Computed values

oxidation of the Si-Ge bond in the SiGe cluster model SiH2(OH)-Ge(GeH3)3 by aqueous peracetic acid, extra explicit H2O: 3, etchant: 1 mol/L, reaction type: multistep oxidation; PBE0-D3(BJ)/SMD//B3LYP-D4 (remark: this method missed its lab check; the change with temperature is unreliable; ωB97M-V's barriers for Ge and SiGe are far above those from measured etch rates); decadic logarithm of the Eyring–Polanyi rate per bond in s⁻¹ at 80 °C with etchant at 1 mol dm⁻³ 1.7
reaction of water with Ge(OH)3-OSi(OH)3 (SiGe oxide cluster model) that breaks the Ge–O bond in aqueous solution, associative route in pure H₂O, 3 explicit waters in addition to the reactants; PBE0-D3(BJ)/SMD//B3LYP-D4 (remark: this method missed its lab check; the change with temperature is unreliable); log10(k_Eyring/s⁻¹) per bond at 80 °C in pure water 4.5; log10(k_Eyring/s⁻¹) per bond at 160 °C in pure water 4.0
Si–O bond cleavage by aqueous OH⁻ at Si(OH)2-O in the Si(OH)2O(SiH2O) ring (a cluster model of strained SiO2), extra explicit waters: 3, etchant: 1 M, mechanism: associative; r²SCAN-D4/SMD//B3LYP-D4 (remark: this method missed its lab check; the change with temperature is unreliable); decadic logarithm of the Eyring–Polanyi rate per bond in s⁻¹ at 80 °C with etchant at 1 mol dm⁻³ 7.1
H3PO4-mediated Si–N bond cleavage in the Si(NH2)3-NHSi(NH2)3 cluster model of SiN_x in water, extra explicit waters: 3, etchant: 1 M, mechanism: associative; LC-ωPBE-D3(BJ)/SMD//B3LYP-D4 (remark: this method missed its lab check; the change with temperature is unreliable; probably overstates the barrier, as another protonated group would leave first; ωB97M-V's Si-N barriers are far below those from measured etch rates); decadic logarithm of the Eyring–Polanyi rate per bond in s⁻¹ at 80 °C with etchant at 1 mol dm⁻³ 8.9; decadic logarithm of the Eyring–Polanyi rate per bond in s⁻¹ at 160 °C with etchant at 1 mol dm⁻³ 9.7